Simulation summary

Mg-Zr-Ti compound MgZr3Ti2 (space group P4/mmm), (110)-oriented surface, 8.5 Å slab / HSE06 hybrid DFT / calculated energy band gap 0.00 eV
Sc-Pt-Ga compound Sc5Pt4Ga (space group P4/mmm), neutral antisite Sc on the Pt sublattice (site 2 of 2), 40 atoms/cell / OFR2 / mean density of states in a window of roughly ±0.4 eV centred on E_F 0.622 states/eV per atom
TlWOBr4 (space group P-1) / rVV10 / mean density of states in a window of roughly ±0.4 eV centred on E_F 0.591 states/eV per atom
strontium magnesium tin nitride (SrMg3SnN4) (space group Cm), neutral vacant N site (site 4 of 4), 27 atoms/cell / PBEsol+D3(BJ) (remark: doubtful: the run may have ended in a false, metastable or unconverged electronic or spin state) / total spin moment m_s of the cell 0.000 μ_B / maximum site-projected spin moment 0.000 μ_B
chalcopyrite magnesium silicon arsenide, Cr atom occupying a Si lattice site, substitution level 1/16 / r2SCAN+rVV10 / total spin moment m_s of the cell 2 μ_B / maximum site-projected spin moment 2.496 μ_B
Si6GeSn5 (space group Cm) / HSE06 hybrid DFT / mean density of states in a window of roughly ±0.4 eV centred on E_F 0.055 states/eV per atom
gold gallium sulfide (AuGaS2) (space group Cc), (010)-oriented surface, 8.4 Å slab / HSE06 hybrid DFT / calculated E_g (direct) 2.837 eV
Pb4O2SBr2 (010) surface (space group C2/m), 8.1 Å slab / DFT-LDA / calculated energy band gap 1.98 eV